1. a-InGaZnO$_{4}$, O atom (bonded to 2 Ga and 2 Zn at 1.87 to 2.36 Å), pristine, quenched model 5: LAK on r2SCAN geometries (remark: such values missed their lab check; a learned potential made the glass) oxygen-17 quadrupolar coupling C_Q -3.39 MHz